Computed values

With r2SCAN, we obtain for an O atom (bonded to 4 Zn; 2.77 Å from the defect) at an O vacancy holding one H (charge +1; as H on metal; the missing O was bonded to 1 Ga and 3 Zn; nearest metals Ga at 1.7 Å, Zn at 2.2 Å, Zn at 2.3 Å, Zn at 2.6 Å and Zn at 3.4 Å) in amorphous Ga-Zn oxide (Ga:Zn = 1:2) (remark: not checked against measurements; a learned potential made the glass; without the cell's charged background, about 0.2 eV higher per unit of positive charge; with the core hole its sign may differ) an O 1s binding energy shift without final-state effects, relative to the O average in the defect-free film of -0.12 eV and an initial-state chemical shift of the O 1s XPS binding energy from the same atom's defect-free value of 0.31 eV.

With r2SCAN, we obtain for an O atom (bonded to 1 Ga and 2 Zn; 2.34 Å from the defect) at interstitial H (charge -1; as H on metal; nearest metals Zn at 1.6 Å, Ga at 1.9 Å, Ga at 2.7 Å, Zn at 2.7 Å and Zn at 3.6 Å) in non-crystalline In–Ga–Zn oxide with [In]:[Ga]:[Zn] = 1:3:2 (remark: not checked against measurements; a learned potential made the glass; usually not the lowest form at this charge; without the cell's charged background, about 0.2 eV higher per unit of positive charge; with the core hole its sign may differ) an O 1s binding energy shift without final-state effects, relative to the O average in the defect-free film of -0.71 eV and an initial-state chemical shift of the O 1s XPS binding energy from the same atom's defect-free value of -0.52 eV.

With r2SCAN, we obtain for an O atom (bonded to 3 In and 1 Zn; 3.87 Å from the defect) at an O vacancy (charge 0; the missing O was bonded to 2 In and 2 Zn; nearest metals In at 1.6 Å, In at 1.8 Å, Zn at 2.3 Å, Zn at 2.5 Å and Zn at 3.2 Å) in non-crystalline In–Ga–Zn oxide with [In]:[Ga]:[Zn] = 3:1:1 (remark: not checked against measurements; a learned potential made the glass; includes a lasting rearrangement of the glass; with the core hole its sign may differ) an O 1s binding energy shift without final-state effects, relative to the O average in the defect-free film of -0.23 eV and an initial-state chemical shift of the O 1s XPS binding energy from the same atom's defect-free value of -0.10 eV.

Calculations on an O atom (bonded to 1 In and 2 Ga; 2.84 Å from the defect) at an O vacancy (charge 0; the missing O was bonded to 2 In and 1 Ga; nearest metals Ga at 1.5 Å, In at 1.8 Å, In at 2.3 Å, Ga at 3.4 Å and Ga at 3.4 Å) in amorphous oxide of In and Ga in the atomic ratio 1:2 with r2SCAN (remark: not checked against measurements; a learned potential made the glass; with the core hole its sign may differ) yield an O 1s binding energy shift without final-state effects, relative to the O average in the defect-free film of 0.11 eV and an initial-state chemical shift of the O 1s XPS binding energy from the same atom's defect-free value of 0.34 eV.

Calculations on an O atom (bonded to 1 Ga and 2 Zn; 2.85 Å from the defect) at an O vacancy (charge 0; the missing O was bonded to 1 In, 1 Ga and 1 Zn; nearest metals Ga at 1.7 Å, Zn at 1.7 Å, In at 2.2 Å, In at 3.0 Å and Zn at 3.3 Å) in non-crystalline In–Ga–Zn oxide with [In]:[Ga]:[Zn] = 2:1:3 with r2SCAN (remark: not checked against measurements; a learned potential made the glass; with the core hole its sign may differ) yield an O 1s binding energy shift without final-state effects, relative to the O average in the defect-free film of -0.12 eV and an initial-state chemical shift of the O 1s XPS binding energy from the same atom's defect-free value of -0.02 eV.

With r2SCAN, we obtain for an O atom (bonded to 4 In; 3.83 Å from the defect) at interstitial H (charge -1; as H on metal; nearest metals In at 1.8 Å, In at 2.1 Å, In at 2.8 Å, Ga at 3.1 Å and In at 3.2 Å) in non-crystalline In–Ga–Zn oxide with [In]:[Ga]:[Zn] = 2:1:1 (remark: not checked against measurements; a learned potential made the glass; usually not the lowest form at this charge; without the cell's charged background, about 0.2 eV higher per unit of positive charge; with the core hole its sign may differ) an O 1s binding energy shift without final-state effects, relative to the O average in the defect-free film of 0.01 eV and an initial-state chemical shift of the O 1s XPS binding energy from the same atom's defect-free value of 0.20 eV.

Calculations on an O atom (bonded to 2 In and 1 Zn; 2.74 Å from the defect) at an O vacancy (charge +2; the missing O was bonded to 2 Ga and 1 Zn; nearest metals Zn at 2.1 Å, Ga at 2.4 Å, Zn at 2.9 Å, Ga at 2.9 Å and In at 3.1 Å) in amorphous InGaZnO4 with r2SCAN (remark: not checked against measurements; a learned potential made the glass; without the cell's charged background, about 0.2 eV higher per unit of positive charge; with the core hole its sign may differ) yield an O 1s binding energy shift without final-state effects, relative to the O average in the defect-free film of -0.62 eV and an initial-state chemical shift of the O 1s XPS binding energy from the same atom's defect-free value of 0.44 eV.

Calculations on an O atom (bonded to 3 Ga; 3.28 Å from the defect) at interstitial H (charge -1; as a hydroxyl; nearest metals Zn at 2.4 Å, Ga at 2.4 Å, Ga at 2.4 Å, Zn at 2.5 Å and Ga at 2.6 Å) in amorphous oxide of Ga and Zn in the atomic ratio 2:1 with r2SCAN (remark: not checked against measurements; a learned potential made the glass; metals trap two of the electrons; includes a lasting rearrangement of the glass; without the cell's charged background, about 0.2 eV higher per unit of positive charge; with the core hole its sign may differ) yield an O 1s binding energy shift without final-state effects, relative to the O average in the defect-free film of 0.46 eV and an initial-state chemical shift of the O 1s XPS binding energy from the same atom's defect-free value of -0.02 eV.

Calculations on an O atom (bonded to 2 In and 2 Ga; 2.39 Å from the defect) at interstitial H (charge -1; as H on metal; nearest metals In at 1.8 Å, In at 1.9 Å, Zn at 3.0 Å, In at 3.2 Å and Ga at 3.2 Å) in non-crystalline In–Ga–Zn oxide with [In]:[Ga]:[Zn] = 3:2:1 with r2SCAN (remark: not checked against measurements; a learned potential made the glass; usually not the lowest form at this charge; includes a lasting rearrangement of the glass; without the cell's charged background, about 0.2 eV higher per unit of positive charge; with the core hole its sign may differ) yield an O 1s binding energy shift without final-state effects, relative to the O average in the defect-free film of 0.34 eV and an initial-state chemical shift of the O 1s XPS binding energy from the same atom's defect-free value of -0.26 eV.

Calculations on an O atom (bonded to 2 In and 2 Zn; 3.95 Å from the defect) at interstitial H (charge +1; as a hydroxyl; nearest metals In at 2.6 Å, In at 2.6 Å, In at 2.6 Å, In at 2.8 Å and Zn at 2.8 Å) in amorphous In-Zn oxide (In:Zn = 5:1) with r2SCAN (remark: not checked against measurements; a learned potential made the glass; includes a lasting rearrangement of the glass; without the cell's charged background, about 0.2 eV higher per unit of positive charge; with the core hole its sign may differ) yield an O 1s binding energy shift without final-state effects, relative to the O average in the defect-free film of 0.33 eV and an initial-state chemical shift of the O 1s XPS binding energy from the same atom's defect-free value of 0.05 eV.

With r2SCAN, we obtain for an O atom (bonded to 3 Ga; 3.52 Å from the defect) at interstitial H (charge -1; as a hydroxyl; nearest metals Ga at 2.4 Å, Zn at 2.5 Å, Zn at 2.5 Å, Ga at 2.8 Å and Ga at 3.0 Å) in amorphous oxide of Ga and Zn in the atomic ratio 1:1 (remark: not checked against measurements; a learned potential made the glass; metals trap two of the electrons; without the cell's charged background, about 0.2 eV higher per unit of positive charge; with the core hole its sign may differ) an O 1s binding energy shift without final-state effects, relative to the O average in the defect-free film of 0.18 eV and an initial-state chemical shift of the O 1s XPS binding energy from the same atom's defect-free value of -0.21 eV.

With r2SCAN, we obtain for an O atom (bonded to 1 In and 2 Ga; 3.31 Å from the defect) at an O vacancy with one H 2.8 Å away (charge -1; as H on metal; the missing O was bonded to 3 Ga; the metals nearest to the vacant site are Ga at 1.5 Å, Ga at 1.7 Å, Ga at 2.2 Å, Ga at 3.2 Å and Ga at 3.3 Å) in amorphous oxide of In and Ga in the atomic ratio 1:5 (remark: not checked against measurements; a learned potential made the glass; metals trap two of the electrons, and in HSE06 such forms are almost never as stable as charge +1; without the cell's charged background, about 0.2 eV higher per unit of positive charge; with the core hole its sign may differ) an O 1s binding energy shift without final-state effects, relative to the O average in the defect-free film of 0.25 eV and an initial-state chemical shift of the O 1s XPS binding energy from the same atom's defect-free value of -0.04 eV.

Calculations on an O atom (bonded to 1 In and 2 Ga; 3.00 Å from the defect) at an O vacancy with one H 2.9 Å away (charge -1; as H on metal; the missing O was bonded to 1 Ga and 2 Zn; the metals nearest to the vacant site are Ga at 1.5 Å, Zn at 1.7 Å, Zn at 1.8 Å, Zn at 2.7 Å and Ga at 3.3 Å) in non-crystalline In–Ga–Zn oxide with [In]:[Ga]:[Zn] = 1:3:6 with r2SCAN (remark: not checked against measurements; a learned potential made the glass; metals trap two of the electrons, and in HSE06 such forms are almost never as stable as charge +1; without the cell's charged background, about 0.2 eV higher per unit of positive charge; with the core hole its sign may differ) yield an O 1s binding energy shift without final-state effects, relative to the O average in the defect-free film of 0.25 eV and an initial-state chemical shift of the O 1s XPS binding energy from the same atom's defect-free value of -0.30 eV.

With r2SCAN, we obtain for an O atom (bonded to 4 Zn; 2.66 Å from the defect) at interstitial H (charge +1; as a hydroxyl; nearest metals Zn at 2.4 Å, Zn at 2.4 Å, Zn at 2.5 Å, In at 2.7 Å and Zn at 2.7 Å) in amorphous oxide of In and Zn in the atomic ratio 1:5 (remark: not checked against measurements; a learned potential made the glass; without the cell's charged background, about 0.2 eV higher per unit of positive charge; with the core hole its sign may differ) an O 1s binding energy shift without final-state effects, relative to the O average in the defect-free film of 0.14 eV and an initial-state chemical shift of the O 1s XPS binding energy from the same atom's defect-free value of 0.05 eV.

Calculations on an O atom (bonded to 3 In and 1 Ga; 3.01 Å from the defect) at an O vacancy (charge +2; the missing O was bonded to 4 In; nearest metals In at 2.2 Å, In at 2.4 Å, In at 2.6 Å, In at 2.7 Å and In at 3.5 Å) in amorphous oxide of In and Ga in the atomic ratio 2:1 with r2SCAN (remark: not checked against measurements; a learned potential made the glass; without the cell's charged background, about 0.2 eV higher per unit of positive charge; with the core hole its sign may differ) yield an O 1s binding energy shift without final-state effects, relative to the O average in the defect-free film of 0.11 eV and an initial-state chemical shift of the O 1s XPS binding energy from the same atom's defect-free value of 0.14 eV.

With r2SCAN, we obtain for an O atom (bonded to 3 Ga; 3.26 Å from the defect) at interstitial H (charge +1; as a hydroxyl; nearest metals Ga at 2.4 Å, Zn at 2.5 Å, Ga at 3.0 Å, Ga at 3.1 Å and Ga at 3.2 Å) in amorphous oxide of Ga and Zn in the atomic ratio 5:1 (remark: not checked against measurements; a learned potential made the glass; without the cell's charged background, about 0.2 eV higher per unit of positive charge; with the core hole its sign may differ) an O 1s binding energy shift without final-state effects, relative to the O average in the defect-free film of -0.17 eV and an initial-state chemical shift of the O 1s XPS binding energy from the same atom's defect-free value of 0.19 eV.